Simulation summary

NaLaTi2O6 (R3, No. 146)
functional: HSE
elastic constant C13: 65.06 GPa
elastic constant C33: 228.6 GPa
elastic constant C44: 33.62 GPa
Poisson's ratio (Hill average): 0.319
longitudinal speed of sound in a polycrystal: 6.630 km/s
transverse speed of sound in a polycrystal: 3.419 km/s